Simulation summary

Compound	System	Theory	Remark	Mean initial-state B 1s binding energy shift of 2 atoms at 2.2 Å from the defect centre, relative to the pristine crystal [eV]	Mean initial-state B 1s binding energy shift of 2 atoms at 2.9 Å from the defect centre, relative to the pristine crystal [eV]	Mean initial-state B 1s binding energy shift of 2 atoms at 3.4 Å from the defect centre, relative to the pristine crystal [eV]	B 1s binding energy shift relative to defect-free bulk in the initial-state approximation (single atom 3.8 Å from the defect centre) [eV]
cubic BN	Mg_B–C_B pair, charge state 0	DFT-r2SCAN	such values missed their lab check, which had only other elements	0.17	0.25	0.35	0.19